DFT results

crystal & space group & functional & result \\
\hline
K$_2$NaCuCl$_5$ & Cmc2$_1$ & r2SCAN+U+rVV10 & average QTAIM charge of K 0.85 e; average QTAIM charge of Na 0.88 e; average QTAIM charge of Cu 1.02 e; average QTAIM charge of Cl -0.72 e \\
Ba$_4$PdO & C2/c & r2SCAN & average QTAIM charge of Ba 0.84 e; average QTAIM charge of Pd -1.84 e; average QTAIM charge of O -1.51 e \\